Simulation summary

We ran DD-r2SCAN on an oxygen-site vacancy complexed with an oxygen-site vacancy in baddeleyite-type HfO2 (first O site 4-coordinate by Hf, mean 2.20 Å, second O site 3-coordinate by Hf, mean 2.08 Å, spin-only moments 0 μB (charge +2) and 1 μB (charge +1), charge +2 in a higher-lying local minimum) (remark: the pair isn't bound at some charges; such values missed their lab check) and found that its emission width at 0 K (electron capture at charge +2) is 0.45 eV.